Simulation summary

Pt$_{4}$ZrHfMg$_{2}$ (No. 123) by PET-MAD-S 1.6 (machine-learned potential) -> compression modulus 143 GPa
PtIr$_{3}$Ti$_{4}$Ge$_{4}$ (No. 215) by DFT-r2SCAN -> heat of formation -0.81 eV per atom